diamond-cubic Ge [Fd-3m], Ca on Ge's site, charge -2, Ca relaxed off the site, like an interstitial beside a vacancy
functional: PBEsol (partly with r²SCAN force constants) + T-matrix
remark: not checked against measurements; from a small supercell, whose images affect the defect strongly; the host's gap nearly or wholly closes in this functional; rough, as an atom is too loosely held to be harmonic; sensitive to a small gap between the defect's levels
lowest-lying phonon scattering resonance frequency, phase-shift derived, sharp or broad: 1.1 THz

bare monoclinic HfO2(001), W atom (bonded to 6 F, and to O of the surface) of intact adsorbed WF6, coverage 0.95 per nm²
functional: r²SCAN ΔSCF on r²SCAN+rVV10 geometries
remark: its lab check passed, but had no case like this; the surface is metastable, as it has a lower form; its calibration, in a metal, may not carry over; at best metastable, as a reacted form is lower; a bond of the surface opens; less sure, as electrons probably drifted into a level that the hole pulls down; functionals disagree widely; less sure for a transition metal in a compound
W 4f7/2 core ionization energy (relative to the vacuum level of the surface with no adsorbate, calibrated using one experimental peak): 43.26 eV

C [Fd-3m], Mg on C's site next to O on C's site, charge -1, spin 1/2, about Cs symmetry, nucleus: O with 2 C at 1.42 Å and 1 Mg at 1.75 Å, part of the defect, 2.06 Å from the atom with the most spin
functional: DFT-HSE06
l = 1 component of the spin population in the atom's PAW sphere: 0.057 electrons

gas-phase conversion of BBr3 to BBr2NHN(CH3)2 via protonolysis by (CH3)2NNH2 with release of HBr
functional: PW6B95-D3(BJ)//ωB97X-D3(BJ)
heat of reaction ΔH at 298 K: -70.9 kJ/mol

NH2* on p-cymene-precovered Ru(10-15) (0.6 cymene/nm²), 1.69 nm² cell, cymene: p-cymene
functional: optB88-vdW//rev-vdW-DF2
remark: the same calculation in rev-vdW-DF2 missed its lab check on clean surfaces; the search may have missed a lower arrangement of the layer
formation energy referenced to gas-phase NH3 and H2: -1.25 eV

amorphous Al2O3 on amorphous In3GaZn2O8, O atom (bonded to 1 H at 1.01 Å, 1 Zn at 2.02 Å and 2 In at 2.12 to 2.41 Å; bonded to the added H; 6.6 Å into the amorphous In3GaZn2O8 from the other interface) at Sn on In's site with added H (charge +2; 7.1 Å into the amorphous In3GaZn2O8 from the interface) in a stack
functional: r²SCAN ΔSCF on HSE06 geometries
remark: atoms' shifts narrowly missed their lab check; one small model of the interface
O 1s chemical shift relative to the same atom in the absence of the defect: 2.35 eV

Cd-substituted wurtzite ZnO (8.33% cation-site substitution), (0001) film, εxx = εyy = +1%, single SQS cell (Zn44Cd4O48)
functional: DFT (LDA)
remark: not checked against measurements
clamped static relative permittivity perpendicular to the c axis: 10.07
static dielectric constant along c at fixed strain: 10.84

intact Si-Si bond near the interface of SiO2 atop strain-relaxed Si0.25Ge0.75(001), 1.3 Å into the Si0.25Ge0.75 from interface 2, at a site bonded to 1 Ge + 2 O + 1 Si, Fermi level at the VBM of Si0.25Ge0.75
functional: DFT-HSE06
remark: one site in one model; not checked against measurements
formation energy for charge 0 with the neutral as-built site as zero: 0.00 eV

substrate-free Hf0.5Zr0.5O2 film 8 cation layers thick, cut parallel to the (110) plane of the monoclinic P21/c crystal, interleaved Hf and Zr planes, top and bottom surfaces each with 1 NH3 adsorbed per 38 Å² cell
functional: one-shot HSE06 on r²SCAN+rVV10 orbitals and geometries
remark: not checked against measurements; sensitive to the arrangement of H; the k-mesh can miss a band edge
electron affinity (EA) from the bulk conduction band minimum, higher-vacuum-level face: 0.17 eV
electron affinity from the bulk CBM at the surface with the lower vacuum level: 0.00 eV

clean GaN(10-10), reaction B(C2H5)3(g) → B(C2H5)2* + C2H5* (dissociative adsorption; B(C2H5)2 goes to the N atom and C2H5 to the Ga atom) at two top atoms that face each other across a trough (bare Ga and bare N), 1.32 nm² cell
functional: RPBE//r²SCAN+rVV10
remark: r2SCAN+rVV10 missed its lab check on barriers
activation barrier from the adsorbed state: 0.60 eV
relative energy of the transition state (zero = separated reactants): 0.84 eV
reverse barrier: 0.98 eV
overall energy barrier (largest rise from any state to a later one): 0.84 eV

amorphous ternary oxide containing indium and zinc in a mole ratio of 5 to 1, In atom (bonded to 5 O; to 6 O without the defect; 2.80 Å from the defect) at an O vacancy holding one H (charge -1; as H on metal; the missing O was bonded to 4 In; nearest metals In at 1.9 Å, In at 2.0 Å, In at 2.3 Å, In at 2.9 Å and Zn at 3.7 Å)
functional: DFT-r2SCAN
remark: such values missed their lab check, which had only other elements; a learned potential made the glass; it may ionize in a larger cell; metals trap two of the electrons, and in HSE06 such forms are almost never as stable as charge +1
¹¹⁵In nuclear quadrupole coupling constant (C_Q): 222 MHz
electric field gradient asymmetry parameter: 0.50

bixbyite In2O3 [#206], Al_In-Mo_In, charge +2, spin 1/2, on the In site with 6 O at a mean 2.18 Å and the In site with 6 O at a mean 2.19 Å, about C1 symmetry, nucleus: In with 6 O at 2.12 to 2.38 Å, 3.35 Å from the atom with the most spin
functional: PBEsol on HSE06 geometries
remark: rough, as it's sensitive to the k-mesh; the isotropic part lacks core polarization
¹¹⁵In isotropic hyperfine constant: 15.9 MHz
¹¹⁵In anisotropic HF coupling A_aniso (A∥ = A_iso + 2A_aniso): 0.49 MHz

amorphous ternary oxide containing gallium and zinc in a mole ratio of 1 to 2, O atom (of those within 4 Å) whose 1s level changes most at an O vacancy holding one H (charge -1; with two electrons trapped on metals)
functional: DFT-r2SCAN
remark: such values missed their lab check; a learned potential made the glass; some sites may ionize in a larger cell; some sites include a lasting rearrangement of the glass; most sites are probably less stable than at charge +1
mean absolute ¹⁷O NQCC (C_Q) of 23 oxygen sites: 3.20 MHz
¹⁷O C_Q magnitude (min of 23 sites): 1.25 MHz
largest absolute ¹⁷O NQCC (C_Q) of 23 oxygen sites: 5.71 MHz
standard deviation (1σ) of the magnitude of the ¹⁷O quadrupolar coupling constant C_Q over 23 sites: 1.33 MHz
unsigned ¹⁷O QCC (C_Q), avg. of the 7 O(1 Ga, 2 Zn) sites: 4.45 MHz
unsigned ¹⁷O QCC (C_Q), avg. of the 6 O(1 Ga, 3 Zn) sites: 2.66 MHz

third transition state in the aqueous cleavage of the Ge-O bond of Ge(OH)3-OSiH3 (a cluster model of SiGe's oxide) by H3PO4, 4 further explicit waters, etchant at 1 mol/L, associative path; at this point: Ge-O breaks
functional: B3LYP-D4/C-PCM
internuclear distance of the scissile Ge–O bond to the leaving group: 2.454 Å
imaginary frequency magnitude: 98 cm-1

MoF6 on CO-precovered Mo(321) (7.2 CO/nm²), A = 1.11 nm²
functional: optB88-vdW//rev-vdW-DF2
remark: the same calculation in rev-vdW-DF2 missed its lab check on clean surfaces; the layer rearranges into a higher form than its reference, and a lower one may exist; an adsorbed state may be short-lived
adsorbate binding energy (negative = attractive): -2.08 eV

AlGaSb2 [#115], Na_Ga, ordered compound, μi set to the pure elements
functional: DFT-HSE06
remark: not checked against measurements
ΔHf (EF = E_VBM + Eg/2): 1.75 eV
favored charge state for the Fermi level at the gap center: -2 e
formation energy at the VBM for charge state 0: 2.20 eV
formation energy at the VBM for charge state -1: 2.33 eV
formation energy at the VBM for charge state -2: 2.84 eV

gas-phase conversion of Sn(CH3)4 to Sn(NH2NH)(CH3)3 via protonolysis by N2H4 with release of CH4
functional: transition-state theory with Eckart tunneling on PBE0-D3(BJ)//ωB97X-D3(BJ)
remark: the same calculation in ωB97M-V missed its lab check on rates
log10 k at 100 °C (high-pressure limit, k in cm³ molecule⁻¹ s⁻¹): -35.4
log10 k at 200 °C (high-pressure limit, k in cm³ molecule⁻¹ s⁻¹): -30.8
log10 k at 300 °C (high-pressure limit, k in cm³ molecule⁻¹ s⁻¹): -27.7
log10 k at 400 °C (high-pressure limit, k in cm³ molecule⁻¹ s⁻¹): -25.5

a shorted capacitor of polar (Pca21) Hf0.5Zr0.5O2 (001) between Ti-ended TiN(111) electrodes, 8 cation planes thick, ordered alloy, rock-salt TiN strained to fit the film, abrupt single-domain model, polarization counted from cubic fluorite, with 1/2 O removed for each outermost cation at its top interface, polarized away from the top interface
functional: r²SCAN+rVV10
remark: the same calculation in HSE06 missed its lab check; the film became distorted at an interface
electron Schottky barrier height with polarization pointing toward the interface: 0.42 eV

amorphous mixed oxide of indium, gallium and zinc in the atomic proportions 2:1:3, O atom (bonded to 2 Ga and 1 Zn; 3.76 Å from the defect) at an O vacancy (charge 0; the missing O was bonded to 2 In and 2 Zn; nearest metals In at 1.6 Å, Zn at 1.8 Å, In at 2.3 Å, Zn at 2.5 Å and Zn at 3.4 Å)
functional: LAK on r²SCAN geometries
remark: such values missed their lab check; a learned potential made the glass
oxygen-17 quadrupolar coupling C_Q: -3.79 MHz

the gas-phase ligand exchange ZrHF3 + AlH3 → ZrH2F2 + AlH2F
functional: CCSD(T)//ωB97X-D3(BJ)
remark: not checked against measurements
heat of reaction ΔH at 298 K: 43.0 kJ/mol

V_O–N complex near the interface of Al2O3 with As-terminated In0.5Ga0.5As(001), 1.0 Å into amorphous Al2O3 from interface 1, the upper As-terminated In0.5Ga0.5As(001) face against Al2O3
functional: DFT-HSE06
remark: one site in one model; includes a wider rearrangement of the stack; not checked against measurements
E_bind of N (isolated-atom reference, positive = stable against loss of the atom), same charge 0 with and without the atom: 5.18 eV
binding energy with respect to free atomic nitrogen (positive if favorable) for a Fermi level at the In0.5Ga0.5As valence band edge: 5.77 eV
N binding energy Eb (free-atom reference, positive if bound, EF at In0.5Ga0.5As midgap): 6.03 eV
binding energy relative to an isolated N atom with the Fermi level at the conduction band minimum of In0.5Ga0.5As (positive = bound): 6.29 eV

sinoite (Si2N2O), B_Si-P_Si, charge -1, spin 1/2, about C1 symmetry, nucleus: O with 1 Si at 1.63 Å and 1 P at 1.65 Å, 1.65 Å from the atom with the most spin
functional: r²SCAN on HSE06 geometries
remark: this charge is never the stable one; in a test radical the isotropic part was over 25% off the all-electron value
¹⁷O hyperfine coupling (Axx + Ayy + Azz)/3: -131 MHz
electron–nuclear dipolar coupling constant T for ¹⁷O (A∥ = A_iso + 2T): -14.7 MHz

amorphous ternary oxide containing gallium and zinc in a mole ratio of 5 to 1, Ga atom (bonded to 4 O; 3.46 Å from the defect) at an O vacancy (charge +2; the missing O was bonded to 2 Ga and 1 Zn; nearest metals Ga at 2.1 Å, Ga at 2.5 Å, Zn at 2.6 Å, Ga at 2.9 Å and Ga at 3.3 Å)
functional: LAK on r²SCAN geometries
remark: such values missed their lab check; a learned potential made the glass; includes a lasting rearrangement of the glass
⁷¹Ga quadrupole coupling C_Q (eQV_zz/h): -7.5 MHz

NH2/H-terminated AlN(10-10) (one NH2 on each top-layer Al, one H on each top-layer N), Zr atom (in C9H17N2Zr; bonded to 2 N and 5 C, and to 2 N of the surface) of the adsorbed product of the step N-H* + ZrCp(NMe2)3 → N-Zr(C5H5)(NMe2)2* + HNMe2, surface coverage 1.08 nm⁻²
functional: r²SCAN ΔSCF on r²SCAN+rVV10 geometries
remark: its lab check passed, but had no case like this; its calibration, in a metal, may not carry over; the product may have lower forms; less sure for a transition metal in a compound
Zr 3d5/2 core ionization energy (relative to the vacuum level of the surface with no adsorbate, calibrated using one experimental peak): 184.40 eV

gas-phase conversion of In(CH3)(OH)2 to In(OH)3 via protonolysis by H2O with release of CH4
functional: transition-state theory with Eckart tunneling on ωB97M-V//ωB97X-D3(BJ)
remark: this method missed its lab check on rates
log10 of the ratio of reaction rate to collision rate at 100 °C in the high-pressure limit: -14.9
log10 of the ratio of reaction rate to collision rate at 200 °C in the high-pressure limit: -12.8
log10 of the ratio of reaction rate to collision rate at 300 °C in the high-pressure limit: -11.3
log10 of the ratio of reaction rate to collision rate at 400 °C in the high-pressure limit: -10.2

gas-phase reaction MoH2Cp2 + SiCl4 → MoHCp2Cl + SiHCl3
functional: PW6B95-D3(BJ)//ωB97X-D3(BJ)
remark: not checked against measurements
heat of reaction ΔH at 298 K: 21.0 kJ/mol

amorphous mixed oxide of indium, gallium and zinc in the atomic proportions 3:1:2, O atom (neighbours Ga at 1.93 Å (which has 4 O), In at 2.23 Å (5 O), In at 2.24 Å (6 O), In at 2.31 Å (5 O)), quenched sample no. 5, free of defects, convolved with a 1 eV broadening function, energies calibrated on the observed peak of ZnO
functional: LAK with a full core hole on r²SCAN geometries
remark: not checked against measurements; a learned potential made the glass
oxygen K-edge photoabsorption cross section at peak 1 of 2: 1.09 Mb
O K-edge XAS peak cross-section (peak 2 of 2): 0.75 Mb

amorphous mixed oxide of indium, gallium and zinc in the atomic proportions 2:3:1, In atom (with a share of the trapped electrons; neighbours O at 2.14, 2.17 and 2.30 Å; nearest metal Zn at 2.74 Å; 1.99 Å from the defect) at an O vacancy with one H 3.0 Å away (charge -1; as H on metal; the missing O was bonded to 2 Ga and 1 Zn; the metals nearest to the vacant site are Zn at 1.8 Å, In at 2.0 Å, In at 2.5 Å, Ga at 3.3 Å and Ga at 3.5 Å)
functional: HSE06 ΔSCF on r²SCAN geometries
remark: not checked against measurements; a learned potential made the glass; metals trap two of the electrons, and in HSE06 such forms are almost never as stable as charge +1; includes a lasting rearrangement of the glass; without the cell's charged background, about 0.2 eV higher per unit of positive charge
In 3d core-level binding energy shift relative to the In average in the defect-free film: -0.42 eV

interfacial Ru replacing Al in the CSL-matched interface of NiAl(110) with a two-layer graphene stack, one solute atom per 1.04 nm², matched at 9:20 surface cells, rotated by 30°, graphene strained by 0.8% and -1.2%
functional: rev-vdW-DF2
remark: not checked against measurements; an idealized interface, with no sites tried inside the graphene
E_seg at the most stable segregation site, relative to a substitutional site in bulk NiAl (negative if bound): 0.00 eV

amorphous ternary oxide containing indium and gallium in a mole ratio of 1 to 1, In atom (bonded to 6 O at 2.07 to 2.48 Å), no defects, quench #5
functional: r²SCAN with semicore states
remark: such values missed their lab check, which had only other elements; a learned potential made the glass
¹¹⁵In nuclear quadrupole coupling constant (C_Q): 166 MHz

dimerized Si(100) (2×1) with a single Cl chemisorbed on every dimer atom, one impact of a neutral 25 eV Ne atom, 0° incidence, line of flight 1.91 Å from Si located 1.2 Å under the top and 0.14 Å from Si located 2.5 Å under the top, surface temperature 0 K, at the frame of greatest force on the projectile
functional: r²SCAN+rVV10 on r²SCAN geometries
remark: not checked against measurements; one trajectory, not a mean
potential energy U, with U = 0 for the slab at rest and the projectile infinitely far away: 16.09 eV

amorphous mixed oxide of indium, gallium and zinc in the atomic proportions 3:2:1, In atom (bonded to 5 O; 3.51 Å from the defect) at an O vacancy holding one H (charge -1; as H on metal; the missing O was bonded to 2 In and 1 Ga; nearest metals Ga at 1.9 Å, In at 2.3 Å, In at 2.3 Å, In at 3.3 Å and In at 3.5 Å)
functional: DFT-r2SCAN
remark: not checked against measurements; a learned potential made the glass; it may ionize in a larger cell; metals trap two of the electrons, and in HSE06 such forms are almost never as stable as charge +1; without the cell's charged background, about 0.2 eV higher per unit of positive charge; with the core hole its sign may differ
initial-state indium 1s core-electron binding energy minus its mean value in the film without defects: 0.25 eV
initial-state In 1s core-level shift (CLS) from the same atom's binding energy in the pristine structure: 0.19 eV